Calculations on the polar Pca2₁ phase of Hf0.5Zr0.5O2 with 3.12 cat.% Ba and compensating vacancies on 1.56% of O sites ((001)-oriented film at -3% biaxial strain, single Zr16Hf15BaO63 special quasirandom structure, lowest unconstrained polarization-switching path found for 32 formula units) with r²SCAN+rVV10 yield a volume per cation site (TS) of 32.53 Å^3 and a calculated energy band gap (at the transition state) of 4.27 eV.

With r²SCAN+rVV10, we obtain for lutetium-doped wurtzite GaN (33.3% of cation sites) ((0001)-oriented film at 0% biaxial strain, single Ga32Lu16N48 special quasirandom structure, lowest unconstrained polarization-switching path found for 48 formula units) a volume per cation site (TS) of 26.10 Å^3, an axial ratio c/a of the saddle-point configuration of 1.592 and a calculated energy band gap (at the transition state) of 2.09 eV.

With r²SCAN+rVV10, we obtain for (Sr, Sn)-codoped w-AlN with Sr on 8.33% and Sn on 8.33% of cation sites (0 GPa, one Al40Sr4Sn4N48 quasirandom supercell, lowest of the unconstrained ferroelectric switching paths found, 48 formula units) a volume per cation site (TS) of 23.26 Å^3, an axial ratio c/a of the saddle-point configuration of 1.623 and a calculated energy band gap (at the transition state) of 1.95 eV.

Calculations on Zn0.67Mg0.33O (wurtzite), Zr content 2.08% of cation sites, compensating cation vacancies 2.08% of cation sites (0 GPa, one Zn30Mg16ZrO48 quasirandom supercell, lowest of the unconstrained ferroelectric switching paths found, 48 formula units) with r²SCAN+rVV10 yield a volume per cation site (TS) of 22.71 Å^3, an axial ratio c/a of the saddle-point configuration of 1.344 and a calculated energy band gap (at the transition state) of 2.23 eV.